First-principles data

Crystal & Case & Theory & Remark & ⟨d⟩ of the stretching bonds [Å] & Cartesian interatomic force constant along the bond [eV/Å²] \\
\hline
α-cristobalite SiO2(101) with 4.9 single silanols per nm² & band of the Hf-Cl stretch of Cl bonded to Hf (2 modes per cell) at the reacting site after the step O-HfCl3* + H2O2 → O-HfCl2(OOH)* + HCl (earlier: HfCl4 binds at O-H and loses Cl as HCl), 1.6 nm² cell & r²SCAN+rVV10 & the product may have lower forms & 2.369 & 11.7 \\